First-principles data

We ran r2SCAN+rVV10 on the reaction Si-C + HF → Si-F + H-C of one molecule with one Si-C bond in a-SiCN:H with 39 at.% H (modeled as Si₃₆N₂₂C₂₈H₅₄) (local environment of one typical 1.91 Å bond: 1 N and 3 C around the attacked Si, 4 Si around the leaving C, whose remaining bonds make 99°, 102° and 108° with that bond) (remark: this method missed its lab check on reaction energies; the glass is a bond-switching model) and found that its free energy change of the reaction at 25 °C with every gaseous species at 1 bar is -0.04 eV, its free energy change of the reaction at 400 °C with every gaseous species at 1 bar is 0.55 eV and its free energy change of the reaction at 900 °C with every gaseous species at 1 bar is 1.30 eV.